A neutral vacancy on the In sublattice (V_In) (site 2 of 2) in PtPd12In3 (P4/mmm) (supercell size: 32 atoms) was studied in r2SCAN-L, where its density of states within about 0.4 eV of the Fermi level equals 1.068 states/eV per atom. A neutral vacancy on the C sublattice (V_C) (next to 1 C) in YC2 (yttrium dicarbide) (C2/m) (supercell size: 24 atoms) was studied in LDA, where its density of states within about 0.4 eV of the Fermi level equals 0.192 states/eV per atom. NaCaCoH6 (F-43m) was studied in PBEsol, where its computed widest gap near the Fermi level equals 1.840 eV and its computed gap between filled and empty levels equals 1.840 eV. Within r2SCAN, the (110) surface of MgScRhPd (F-43m) (11.2 Å film) is found to have a mean distance to the nearest neighbour of 2.688 Å, a distance between the film's outermost nuclei of 9.394 Å and a shortest distance between two atoms of 2.576 Å. Within PBEsol, a neutral vacancy on the Al sublattice (V_Al) in Ti4AlGeC2 (P-6m2) (32-atom supercell, referenced to the pure elements) is found to have a defect formation energy of 3.09 eV. The (11-20) surface of RbScGeBr6 (P312) (d_slab = 14.0 Å) was studied in PBEsol, where its surface energy equals 0.13 J/m2. Bi incorporated on the Al sublattice in Ta3AlC2 MAX phase (1 in 8) was studied in PBEsol, where its substitution energy equals 2.27 eV. Within PBEsol, the (11-20) surface of NiPt (P3m1) (d_slab = 5.3 Å) is found to have a mean distance to the nearest neighbour of 2.446 Å, a distance between the film's outermost nuclei of 4.013 Å and a shortest distance between two atoms of 2.333 Å. Substitutional Li on the Cu site (Li_Cu) (site 2 of 3) in Ca2MgCu4Ga3 (C222) (1 out of 12) was studied in PBEsol, where its substitution energy equals 0.10 eV. Within PBEsol, the (110) surface of TiVCoAl (F-43m) (d_slab = 6.3 Å) is found to have a computed band gap of 0.00 eV. LiVOsSn (F-43m) was studied in PBEsol, where its volume equals 14.6 Å³/atom. Within r2SCAN, Ca2RuH6 (Fm-3m) is found to have a volume of 10.3 Å³/atom. Si substituting for Al (site 1 of 3) in InAl3B2P6 (P3m1) (1 in 9) was studied in SevenNet-0 (machine-learned potential), where its substitution energy equals 0.57 eV. Within r2SCAN, Nb substituting for Ta (next to 13 Ta and 1 Te) in a sheet of Ta5Te2 (1 in 20) is found to have a work function of 3.80 eV. The (100) surface of BaPd2Sn2 (P4/nmm) (d_slab = 4.7 Å) was studied in HSE06, where its work function equals 3.57 eV. The (11-20) surface of CoAl (cobalt monoaluminide) (P3m1) (d_slab = 4.0 Å) was studied in EAM (force field), where its surface energy equals 2.82 J/m2. In2Al3P2As3 (Imm2) was studied in PBEsol, where its longitudinal speed of sound in a polycrystal equals 5.316 km/s, its transverse speed of sound in a polycrystal equals 2.917 km/s and its elastic Debye temperature equals 336.5 K. A neutral vacancy on the Pd sublattice (V_Pd) in CrPt4PdP (P4/mmm) (supercell size: 28 atoms) was studied in r2SCAN, where its density of states within about 0.4 eV of the Fermi level equals 0.631 states/eV per atom, its spin polarisation near the Fermi level equals 63.94 %, its net spin moment of the cell equals 13.7 μB and its largest spin moment on one atom equals 3.393 μB. SrZnSi (P63/mmc) was studied in r2SCAN+D3(BJ), where its density of states within about 0.2 eV of the Fermi level equals 0.172 states/eV per atom. TiSnS3Se (Imm2) was studied in optB88-vdW, where its density of states within about 0.4 eV of the Fermi level equals 0.232 states/eV per atom. Within B1WC, Be3ZnTe4 (P-43m) is found to have a computed band gap of 2.69 eV. A neutral vacancy on the C sublattice (v_C) (next to 3 Ta and 3 Ti) in VTiTaC3 (P3m1) (24-atom supercell, referenced to the pure elements) was studied in r2SCAN+rVV10, where its defect formation energy equals 1.22 eV. Within r2SCAN, a neutral Ni antisite on the Si site (Ni_Si) in Ni9ZnSi2 (P4/mmm) (48-atom supercell, referenced to the pure elements) is found to have a defect formation energy of 2.06 eV. The (100) surface of Ba2TbNbO6 (I4/m) (d_slab = 5.9 Å) was studied in r2SCAN, where its ionization energy equals 2.59 eV. HfZr7Au8In4 (Amm2) was studied in r2SCAN+rVV10, where its volume equals 20.0 Å³/atom. Within r2SCAN, the (110) surface of Ni3Fe (P4/mmm) (d_slab = 7.0 Å) is found to have a density of states within about 0.2 eV of the Fermi level of 0.991 states/eV per atom, a spin polarisation near the Fermi level of -73.21 % and a largest spin moment on one atom of 3.295 μB. Cd2TeSe (Pmc21) was studied in HSE12, where its computed band gap equals 1.70 eV. Zr4Pt4SnGeSi2 (Pm) was studied in HSE06, where its bulk modulus equals 162 GPa. A neutral vacancy on the Se sublattice (V_Se) (next to 2 Sb and 1 Sc) in a sheet of ScSbSe2Te (supercell size: 30 atoms) was studied in HSEsol (remark: doubtful), where its ionization energy equals 4.62 eV. Within r2SCAN+rVV10, Ni substituting for Ge in Ti5Ge3 (P63/mcm) (1 in 12) is found to have a density of states within about 0.4 eV of the Fermi level of 0.718 states/eV per atom. Within PET-MAD-S 1.6+D3(BJ) (machine-learned potential), TiSi2C3 (P3m1) is found to have a volume of 11.1 Å³/atom. The (110) surface of TaRu2In (P4/mmm) (d_slab = 6.7 Å) was studied in HSEsol, where its computed band gap equals 0.00 eV.